Computed values

Compound; Space group; Case; Theory; Remark; Surface energy [J/m²]
Au3CuIn; Pmmn; (100) surface, 8.3 Å film; HSE06; doubtful: it includes the strain energy of another functional's geometry; 0.80
RuPt2Al4; R-3m; (0001) slab, 13.7 Å film; PBEsol; -; 1.65